First-principles data

- AcCuO3 (Pm-3m): r2SCAN+U calculated E_gap 0.23 eV
- Sc9O3N7 (Cm): HSE06 hybrid DFT calculated E_gap 1.76 eV